Task: estimate the HSE06 result for trigonal sodium ruthenium fluoride (NaRuF6) (P312).
Answer: net moment 0.4 μB per atom

Task: estimate the PBEsol result for Ba2RuZnO6 (Fm-3m) (+1% uniaxial strain along [111]) (remark: not the ground state).
Answer: net moment 0.2 μB per atom

Q: What does PBEsol+SOC give for tetragonal intermetallic CoMn3Ni4 (P4/mmm) (remark: not the ground state)?
A: The net moment is 1.0 μB per atom.

Q: What does vdW-DF give for tetragonal intermetallic Ti3RuCd2 (P4/mmm)?
A: The net moment is 0.1 μB per atom.

Task: estimate the LDA result for cubic intermetallic MnGa4 (Im-3m) (+2% biaxial strain in the (111) plane, other dimensions held).
Answer: net moment 0.0 μB per atom

Task: estimate the optB86b-vdW+U result for cubic intermetallic Gd3CoSn (Pm-3m).
Answer: net moment 4.4 μB per atom

Q: What does HSE06 give for MoAlOCl4 (C2/m) (remark: doubtful)?
A: The net moment is 0.1 μB per atom.

Q: What does PBEsol give for hexagonal intermetallic Pd2Co3In3 (P-62m)?
A: The net moment is 0.5 μB per atom.

Task: estimate the r²SCAN result for Fe2Ta2TeSe5 (Pm) (remark: not the ground state).
Answer: net moment 0.6 μB per atom

Q: What does r²SCAN give for orthorhombic intermetallic CrAu2 (Fmmm)?
A: The net moment is 0.0 μB per atom.

Q: What does rVV10 give for alpha-AuO2F6 (at 3 GPa)?
A: The net moment is 0.1 μB per atom.

Task: estimate the MGGAC result for tetragonal intermetallic Ni5PdCu2 (I4/mmm).
Answer: net moment 0.5 μB per atom

Task: estimate the LDA result for tetragonal intermetallic MnCoZn4 (P4/mmm) (-3% uniaxial strain along [100], other dimensions held).
Answer: net moment 0.4 μB per atom

Q: What does MS-PBEl give for trigonal MnSeF (P3m1) (+1.5% shear strain between [11-20] and [1-100])?
A: The net moment is 1.3 μB per atom.

Task: estimate the HSE06+D3(BJ) result for monoclinic magnesium vanadium iodide (MgV2I6) (C2/m).
Answer: net moment 0.7 μB per atom

Q: What does LDA (VWN) give for cubic titanium nitride (Ti4N) (Pm-3m) (on the lattice of Zr4N)?
A: The net moment is 0.0 μB per atom.